Calculated properties

With LDA, we obtain for the (100) facet of zhangpeishanite (BaFCl) (film thickness 6.6 Å) (remark: doubtful: it includes the strain energy of another functional's geometry) a surface formation energy of 0.59 J m-2.
Calculations on the (101) surface of CuO (P42/mmc) (15.1 Å film) with SevenNet-0 (machine-learned potential) yield a surface formation energy of 0.60 J m-2.